First-principles data

r²SCAN+rVV10 on rescaled rev-vdW-DF2 geometries run on F in place of one N atom in the top plane of the TiN(100) surface, F relaxes off the site (remark: the same calculation in rev-vdW-DF2 missed its lab check on pure metals) finished: substitution energy (F taken from gaseous HF minus ½ H2, N returned to gaseous NH3 minus 3/2 H2) = 0.37 eV, segregation energy relative to the equivalent site 4.3 Å below the surface (negative if this site is favored) = -1.36 eV
ωB97M-V//r²SCAN+rVV10 run on hydroxylated wurtzite ZnO(101̄0) with 3.0 terminal OH, 3.0 bridging OH and 3.0 H₂O per nm², with XeF₂ adsorbed, coverage 0.75 per nm², intact (remark: not checked against measurements; at best metastable, as a reacted form is lower in r2SCAN+rVV10) finished: ΔE_ads (negative means binding) = -0.47 eV
LDA run on Ca-Hf co-doped h-BN-like GaN (12.5% Ca, 12.5% Hf of cation sites), constrained to be planar, stress-free, one quasi-random Ga36Ca6Hf6N48 cell (remark: not checked against measurements) finished: lattice parameter a = 3.420 Å, unit-cell parameter c = 4.626 Å
r²SCAN+rVV10 run on P42/nmc tetragonal HfO₂, Ba on 3.12% of cation sites, compensating O vacancies on 1.56% of O sites, clamped to the polar phase's (001) plane at -1% biaxial strain, in its own lowest orientation, one quasi-random Hf31BaO63 cell (remark: not checked against measurements; the tetragonal cell is distorted, and is tetragonal only on average) finished: shortest edge length of the pseudo-cubic unit cell = 4.969 Å, intermediate axis length of the pseudocubic unit cell = 5.132 Å, length of the longest pseudocubic cell edge = 5.200 Å
PBEsol + Landauer transport run on Mn-for-Ti substitution at the (011) twin boundary of C54-TiSi₂, 0.88 solute atoms per nm², with a the shortest axis and c the longest (remark: the same calculation in r2SCAN missed its lab check on pure metals' clean boundaries; the solute hardly binds there; the solute's site lies off the boundary plane; what a magnetic solute adds depends strongly on the functional; the functionals differ on the solute's moment; may not be converged; its magnetic state is unsure) finished: specific resistance, ↑ spin channel only = 2.14 fΩ m², spin-down RA product = 2.14 fΩ m²
PBEsol on r²SCAN geometries run on W in Im-3m, Ni on W's site (remark: not checked against measurements) finished: E_sol(Ni) vs. bulk Ni = 1.10 eV
rev-vdW-DF2 run on Ta(NH₃)I₄* → Ta(NH₂)(HI)I₃* on the N-terminated ε-TaN(101̄1) surface (remark: this method puts whole depositions too far uphill) finished: energy change of the surface reaction, each species adsorbed on its own = 1.19 eV
ωB97M-V/SMD//B3LYP-D4 with no outer waters run on aqueous-phase [La(HPO₄)(H₂O)₈]+, capped square antiprismatic, singlet, ligand bound by 1 phosphoryl O, protonated at phosphoryl O; ligand, in any protonation state: phosphate finished: Wiberg bond order from La to the ligand's phosphoryl O = 0.36, lowest La–OH2 Wiberg bond index = 0.21, max. WBI(La–OH2) = 0.26
HSE06 on r²SCAN geometries run on amorphous In-Ga oxide (In:Ga = 1:5), Ga atom (neighbours O at 1.86, 1.87, 1.88 and 1.92 Å; nearest metal Ga at 3.01 Å; 2.22 Å from the defect) at an O vacancy (charge +1; the missing O was bonded to 1 In and 3 Ga; nearest metals Ga at 1.9 Å, Ga at 2.2 Å, Ga at 2.3 Å, In at 2.5 Å and Ga at 3.4 Å) (remark: a learned potential made the glass; this form is never the stable one in HSE06) finished: s-projected atomic spin population (PAW sphere) = 0.010 electrons, p-orbital spin population in the atom's PAW sphere = 0.010 electrons, d spin density integrated over the atom's PAW sphere = 0.005 electrons
r²SCAN+rVV10 run on clean (111) facet of Cu, reaction Zr(NMe2)4 → Zr(NMe2)3* + NMe2* (Zr(NMe2)4 = tetrakis(dimethylamido)zirconium) at a full inhibitor layer of butanethiol (bound by BuSH → C4H9S* + ½ H2; 6.1 per nm²), less one molecule per cell,, 1.48 nm² cell (remark: not checked against measurements; a higher saddle may lie on the way; a surface atom is drawn up, over an unknown barrier; an unconfirmed saddle) finished: ΔE‡ relative to the separated reactants = 3.07 eV, transition-state energy relative to the adsorbed state = 3.76 eV, change in transition-state energy due to the inhibitor (inhibited − uninhibited, most favorable site on each) = 4.57 eV
harmonic transition-state theory on r²SCAN+rVV10//rev-vdW-DF2 run on loss of one H atom from adsorbed CCHCHC to the Mo(110) surface, leaving CCHCC* and H* (remark: the same calculation in rev-vdW-DF2 missed its lab check on barriers) finished: log10(kf/s⁻¹) at 200 °C = 3.5, log10(kf/s⁻¹) at 300 °C = 5.1, log10(kf/s⁻¹) at 400 °C = 6.3, log10 of the backward rate constant in site⁻¹ s⁻¹ at 300 °C and unit coverages = 3.5
optB86b-vdW run on parallel bilayer of SnS2 on HfS2 midway between AbC AbC and AbC BcA stacking, sites lettered from the bottom, anions in capitals, strained to a common lattice (remark: not checked against measurements) finished: electrostatic potential step Δφ across the slab (vacuum above minus below) = -25.1 mV
ωB97M-V//r²SCAN+rVV10 with a CCSD(T) cluster correction run on methylated amorphous SiO2 (a model of SiOCH), with 2.8 Si-CH3 and 1.4 OH per nm², reaction O-H* + Si(nPr)(OMe)3 → O-Si(nPr)(OMe)2* + MeOH (Si(nPr)(OMe)3 = trimethoxy(propyl)silane), 1.45 nm² cell (remark: r2SCAN+rVV10 missed its lab check on barriers; one patch of a glass that a learned potential made; the saddle covers only part of the step; the slab may have a lower form) finished: ΔE‡ relative to the separated reactants = 0.19 eV
HSE06 on r²SCAN+rVV10 geometries run on layered hexagonal (held flat) AlN with Y on 16.7% of the cation sites, clamped to the wurtzite phase's (0001) plane at -3% biaxial strain, one quasi-random Al40Y8N48 cell (remark: this method missed its lab check) finished: computed energy gap (counting any defect levels) = 2.96 eV
LAK on r²SCAN geometries run on crystalline InGaZnO₄ (R3m) at a substitutional Ta doping level of 3.1×10²¹/cm³ (Ga-site fraction 25%), crystal with Ga and Zn in separate layers, periodic array of neutral dopants, at the undoped r2SCAN lattice, no spin-orbit coupling (remark: the same calculation in HSE06 missed its lab check; dopant states pin the Fermi level, so the carrier count is an estimate) finished: EF − EV = 4.281 eV, increase in the optical absorption threshold energy = 2.297 eV, optical effective mass of the conduction electrons = 0.706 m0, unscreened plasma frequency = 2.79 eV
r2SCAN run on tetragonal tungsten disilicide in I4/mmm, C11b structure, under a constant hydrostatic tension of 2 GPa, in tension along [100], other stresses relaxed, stress and strain counted from the hydrostatic state finished: lateral strain ε_lat parallel to [010] at 1% axial extension = -0.2 %, lateral strain ε_lat parallel to [010] at 2.5% axial extension = -0.5 %, lateral strain ε_lat parallel to [010] at 5% axial extension = -1.1 %, lateral strain ε_lat parallel to [010] at 7.5% axial extension = -1.6 %, lateral strain ε_lat parallel to [010] at 10% axial extension = -2.1 %, lateral strain ε_lat parallel to [010] at 12.5% axial extension = -2.7 %
RPBE//rev-vdW-DF2 run on CHNH₂* → CNH₂* + H* on the Si-terminated (101̄1) surface of hexagonal MoSi₂ finished: intrinsic activation energy of the surface step, from the adsorbed reactant = 0.69 eV
CCSD(T)//PBE0-D3(BJ) run on gas-phase reaction BiEt3 + H2O → BiEt2(OH) + C2H6 (remark: not checked against measurements) finished: enthalpy of reaction at 298 K = -29.8 kJ mol⁻¹
rev-vdW-DF2 run on cyclo[C(CHC)CHCCHCHCH]* → cyclo[C(CHC)CCCHCHCH]* + H* on Ru(0001) (remark: not checked against measurements) finished: energy change of the surface reaction, each species adsorbed on its own = 0.22 eV
ωB97X-D3(BJ) run on gas-phase ligand exchange between AlF₃ and Al(C₂H₅)₃ to form Al(C₂H₅)F₂ and Al(C₂H₅)₂F finished: bond length r(Al–F) (reactant 1, reacting bond) = 1.64 Å, Mayer bond index for the Al-F bond that reacts in the first reactant = 1.15, Hirshfeld atomic charge on aluminum in reactant 1 = 0.86 e, length of the aluminum–carbon bond that reacts in the second reactant = 1.96 Å, second-reactant Mayer bond order for the Al–C bond that undergoes reaction = 1.03, Hirshfeld charge of the aluminum atom in the second reactant = 0.57 e
r²SCAN+rVV10 run on OH/H-terminated Ge(100)-(2×1), one of each per dimer, with all OH groups on the same side of the dimer row, reaction O-H* + HfCl4 → O-HfCl3* + HCl (first ligand exchange), 1.28 nm² cell finished: product-state bond length of the newly formed Hf–O bond = 1.90 Å
HSE06 run on free-standing single layer of 1T-SnSe₂ with one Sn atom missing (remark: the carrier is lower when delocalised; the same atoms are lower as another defect; such values missed their lab check) finished: acceptor level (0/−) above Ev = 1.82 eV, acceptor level (0/−) below Ec = -0.30 eV, (0/-1) charge transition level relative to the vacuum level = -4.75 eV
HSE06 run on As dangling bond (backed by one Al, one Ga and one In) with added F near the interface of Al2O3 on As-terminated In0.5Ga0.5As(001), 0.8 Å into the In0.5Ga0.5As from interface 2, the lower As-terminated (001) face of In0.5Ga0.5As against Al2O3 (remark: one site in one model; the defect moves or rebonds away from this site; the site was built around H, so may be tight; a lower structure may be missing; the passivant doesn't stay bonded at the defect; not checked against measurements) finished: binding energy with respect to free atomic fluorine (positive if favorable) for a Fermi level at the In₀.₅Ga₀.₅As valence band edge = 3.56 eV, fluorine binding energy referenced to the isolated atom (Fermi energy at the center of the In₀.₅Ga₀.₅As bandgap, positive if favorable) = 4.08 eV
a collision-limit estimate on ωB97M-V//PBE0-D3(BJ) run on gas-phase reaction W(NMe2)5 → W(NMe2)4 + NMe2 (remark: not checked against measurements) finished: maximum possible log10 k∞ at 200 °C, k∞ in s⁻¹ = -0.7, maximum possible log10 k∞ at 300 °C, k∞ in s⁻¹ = 2.9, maximum possible log10 k∞ at 400 °C, k∞ in s⁻¹ = 5.3